Calculated properties

Formula; Space group; System; Theory; Result
PbSnTe4; P3m1; -; r2SCAN+rVV10; "density 7.25 g/cm³; energy above competing phases 141 meV/atom; cohesive energy 2.88 eV/atom; states at Fermi level 0.63 per eV per atom"
Sc₃FeC₄; Immm; -; r2SCAN; formation energy -0.50 eV/atom
KCuS; Pnma; element: Cu; harmonic phonons in HSE06 (as a correction to r2SCAN's); "root-mean-square displacement of Cu along one axis at 0 K by HSE06 0.0574 Å; root-mean-square displacement of Cu along one axis at 298 K by HSE06 0.167 Å"
RbNa₃HF₃; Pm3̄m; -; the Bethe-Salpeter equation (on r2SCAN's bands); "binding energy of the lowest singlet exciton by the Bethe-Salpeter equation 1.751 eV; height of the first bright exciton above the lowest singlet 0.000 meV; total oscillator strength of the first bright exciton 11.61 per nm³; best-polarised oscillator strength of the first bright exciton 11.6 per nm³; height of the lowest singlet exciton above the lowest triplet 1012.9 meV"
RaSr₃; Pm3̄m; -; r2SCAN with the coupling to phonons; Sommerfeld coefficient γ in r2SCAN 10.38 mJ/(mol K²)
Ga₇Ge₂Sb₉H₂; Amm2; -; r2SCAN; magnetic moment 0.00 μB/atom
CuAlBr₄ (cuprous aluminum tetrabromide); P4̄2c; -; r2SCAN+rVV10; "density-of-states mass of the electrons 0.33 mₑ; electron mass in the lightest direction 0.32 mₑ; electron mass in the heaviest direction 0.34 mₑ; electrons' distance to the next band at their edge 1.27 eV; density-of-states mass of the holes 3.83 mₑ; hole mass in the lightest direction 3.37 mₑ"
Sc₃ReC₄; Immm; -; r2SCAN+rVV10; "highest plasma frequency 3.62 eV; ratio of the highest to the middle plasma frequency 1.7"